First-principles data

Crystal & Symmetry & Case & Functional & Remark & Result \\
\hline
Sr3PtGa3Ge2 & P-62m & (10-10) surface, 18.6 Å film & DFT-PBEsol & - & density of states within about 0.2 eV of the Fermi energy 0.520 states/eV per atom \\
Ni$_{6}$Fe$_{5}$Mn & C2/m & (100) face, t$_{film}$ = 6.1 Å & DFT (r2SCAN) & - & net magnetic moment μ 1.91 μB per atom \\
IrRu & I4$_{1}$/amd & (110) face, t$_{film}$ = 5.4 Å & DFT (r2SCAN) & - & vacuum work function 4.84 eV \\
Sn$_{3}$AuCa$_{3}$Ge$_{2}$ & P31m & calcium-site scandium, substitution level 1/9 & AM05 & doubtful: it includes the strain energy of another functional's geometry & substitution energy E$_{sub}$ 0.47 eV \\
InTi$_{3}$O & Cmcm & neutral indium monovacancy, supercell size: 30 atoms & DFT-PBEsol & - & density of states within about 0.4 eV of the Fermi energy 0.718 states/eV per atom \\
Ca$_{5}$Ge$_{3}$ & I4/mcm & germanium-site silicon (8-fold site), substitution level 1/12 & AM05 & doubtful: it includes the strain energy of another functional's geometry & substitution energy E$_{sub}$ 0.51 eV \\
Al$_{5}$Y$_{4}$La & P4/mmm & (101) face, t$_{film}$ = 10.6 Å & DFT (r2SCAN) & - & mean nearest-neighbour distance 3.065 Å; distance between the top and bottom atomic planes of the slab 9.691 Å; shortest nearest-neighbor distance 2.996 Å \\
CsH$_{4}$AlO$_{2}$F$_{4}$ & C2/c & neutral hydrogen self-interstitial, supercell size: 24 atoms & AM05 & doubtful: differences from other cells or methods may come from unequal k-meshes, smearings or other settings & maximum site-projected spin moment 0.364 Bohr magnetons \\
In$_{2}$TaTi$_{3}$C$_{2}$ & P3m1 & (11$\bar{2}$0) face, t$_{film}$ = 6.2 Å & DFT (r2SCAN) & - & surface energy γ 2.34 J m⁻² \\
Mo$_{8}$W & I4/mmm & (100) face, t$_{film}$ = 9.4 Å & optPBE-vdW & - & vacuum work function 4.11 eV \\
ordered Mg$_{0.125}$Cd$_{0.5}$Zn$_{0.375}$S & Pm & neutral cadmium monovacancy (site 4 of 4), supercell size: 32 atoms & DFT-PBEsol & doubtful: the moment doesn't fit the electron count, so bands are partly filled on this k-mesh & net μ$_{spin}$ per cell 0.894 Bohr magnetons; maximum site-projected spin moment 0.180 Bohr magnetons \\
Pd$_{2}$La$_{2}$Ge & - & slab model of the (100) surface, film thickness ~11 Å, plane indexed on the ordered lattice & hybrid DFT (HSE06) & - & density of states within about 0.2 eV of the Fermi energy 0.382 states/eV per atom \\
ScIn2AlO6 & R3 & - & HSEsol & - & theoretical widest gap in the density of states around E$_{F}$ 4.377 eV; theoretical E$_{gap}$ (HOMO-LUMO) 4.377 eV \\
ε-FeSi-type NiSi & - & nickel-site cadmium, substitution level 1/16 & BEEF-vdW & doubtful: it includes the strain energy of another functional's geometry & substitution energy E$_{sub}$ 4.04 eV \\
Ga$_{2}$Se$_{2}$Te & I4$_{1}$md & gallium-site nickel, substitution level 1/16 & DFT-PBEsol & - & substitution energy E$_{sub}$ 2.02 eV \\
VGaO3 & Cmcm & - & hybrid DFT (HSE06) & not the ground state & net magnetic moment μ 0.40 μB per atom \\
alpha-Cu$_{2}$As$_{2}$O$_{7}$ & - & oxygen-site nitrogen (site 1 of 4), substitution level 1/28 & hybrid DFT (HSE06) & not the ground state & substitution energy E$_{sub}$ 4.49 eV \\
ordered Sn$_{0.5}$Ge$_{0.25}$Si$_{0.25}$ & P$\bar{6}$m2 & - & HISS & - & density of states within about 0.4 eV of the Fermi energy 0.011 states/eV per atom \\
AlZnNb$_{4}$C$_{2}$ & P$\bar{6}$m2 & neutral zinc on the carbon site, relative to the pure elements, supercell of 32 atoms & MS1 & doubtful: it includes the strain energy of another functional's geometry & energy of formation 5.11 eV \\
TcV & Pm$\bar{3}$m & technetium-site cadmium, substitution level 1/16 & DFT (LDA) & - & density of states within about 0.4 eV of the Fermi energy 0.649 states/eV per atom \\
Ga$_{2}$NbTa$_{2}$ & P4/mbm & - & DFT-PBEsol & - & atomic volume 16.3 Å3/atom \\
YCuMnGe2 & I-4m2 & neutral Mn vacancy, 25-atom cell & HSE12s & - & density of states within about 0.4 eV of the Fermi energy 0.284 states/eV per atom; spin polarization P close to the Fermi level -30.02 %; net μ$_{spin}$ per cell 17.21 Bohr magnetons; maximum site-projected spin moment 4.264 Bohr magnetons \\
Ag$_{4}$Sr$_{4}$Te$_{3}$SBr$_{4}$ & I4mm & - & PET-OMAD-S (machine-learned potential) & - & bulk modulus B 36 GPa \\
TaAu$_{3}$Se$_{4}$ & P$\bar{4}$3m & neutral selenium on the gold site, supercell size: 32 atoms & mTASK & - & net μ$_{spin}$ per cell 1 Bohr magnetons; maximum site-projected spin moment 0.361 Bohr magnetons \\
Au$_{2}$CaSr$_{2}$ & P4/mbm & calcium-site tantalum, substitution level 1/6 & DFT (LDA) & - & density of states within about 0.4 eV of the Fermi energy 0.660 states/eV per atom \\
Ta3V3Si2 & R32 & - & MS1 & - & atomic volume 14.7 Å3/atom \\
ordered Rb$_{0.5}$K$_{0.5}$PbI$_{3}$ & R3 & - & sX-LDA & - & theoretical widest gap in the density of states around E$_{F}$ 2.314 eV; theoretical E$_{gap}$ (HOMO-LUMO) 2.314 eV \\
Ga$_{3}$Pd$_{2}$PtMg$_{3}$ & P$\bar{6}$2m & (10$\bar{1}$0) face, t$_{film}$ = 6.0 Å & TM & doubtful & density of states within about 0.2 eV of the Fermi energy 0.317 states/eV per atom \\
Al$_{5}$PdRh$_{4}$ & P4/mmm & - & r²SCAN-L & - & density of states within about 0.4 eV of the Fermi energy 0.309 states/eV per atom \\
hexagonal ZrO & P-62m & - & vdW-DF-cx & - & density of states within about 0.4 eV of the Fermi energy 0.101 states/eV per atom \\
ScY$_{4}$As$_{5}$ & I4/m & scandium-site hafnium, substitution level 1/4 & PET-OMAD-S (machine-learned potential) & - & substitution energy E$_{sub}$ 0.52 eV \\
W$_{6}$Ta & - & slab model of the (10$\bar{1}$0) surface, around 10 Å thick, {541} surface in the parent cubic setting, substitutional Re on the outermost W sites & DFT-PBEsol & - & density of states within about 0.2 eV of the Fermi energy 0.657 states/eV per atom \\